GGA-PBE gives a 2D form of CrO4P a mean distance to the nearest neighbour of 1.643 Å, a height between the outermost atoms of 2.905 Å, a lattice constant a of 6.362 Å, a lattice constant b of 9.089 Å and a mean distance from the O site to its first shell of neighbours of 1.576 Å.
HSE03 gives Ba2InNbO6 (space group P4/mmm) (+3% biaxial strain in the (001) plane) a calculated band gap of 1.16 eV.